First-principles data

Crystal; Space group; System; Theory; Remark; Defect formation energy [eV]
SnSe2; -; neutral Sn vacancy in a sheet, 36-atom cell, Se-rich; DFT (PBE); -; 2.11
Pt4MgLi; P-6; neutral Pt-on-Mg antisite, supercell size: 36 atoms, reference: pure elements; DFT (PBEsol); -; 1.79
ordered Ti0.5Zr0.5S2; P3m1; neutral S vacancy (site 3 of 4), supercell size: 24 atoms, reference: pure elements; PET-OMat-S+D3(BJ) (machine-learned potential); -; 2.51
ScCoTe; P-43m; neutral Co-on-Sc antisite (4-fold site), 24-atom cell, from the pure elements; DFT (PBEsol); -; 2.67
LiAgAu2I8; P-1; neutral Ag-on-Au antisite (site 1 of 2), 24-atom cell, from the pure elements; PBEsol+D3(BJ); doubtful: it includes the strain energy of another functional's geometry; 0.08
AlGa3In4N8; Cm; neutral interstitial Cu, supercell size: 32 atoms, reference: pure elements; r2SCAN meta-GGA; -; 3.82
HfNbCN; R3m; neutral N vacancy, 28-atom cell, from the pure elements; r2SCAN meta-GGA; doubtful; 2.56
ordered Si0.5Sn0.5; P3m1; neutral interstitial Sn, 36-atom simulation cell, Si-rich chemical potentials; DFT (PBEsol); doubtful: it includes the strain energy of another functional's geometry; 1.54